titanium (P6_3/mmc), interstitial sulfur (S_{i}), lowest-energy site, S coordinated by 6 Ti by r²SCAN -> ħω_min of the three S normal modes (frozen host) 47 meV, second-lowest of the three local vibrational mode energies of S (host atoms fixed) 47 meV, energy of the highest of the three local vibrational modes of S in a frozen host lattice 52 meV